Simulation summary

[r2SCAN] N at the Σ5 (001) twist grain boundary in fcc Rh, 1.38 solute atoms per nm² (remark: this method missed its lab check): segregation energy from its most stable site in bulk Rh (negative if bound) (most stable site) = -0.83 eV